Compound	Symmetry	Case	Method	Softest optical mode frequency at q = 0 (negative if unstable) [cm-1]
Mg2Al2Te4Se	#164	+1% strain along [1-100], no Poisson relaxation	r2SCAN+D3(BJ)	27.99
CaMnSi2O6	#148	-1% [11-20] uniaxial strain	SevenNet-l3i5 (machine-learned potential)	122.7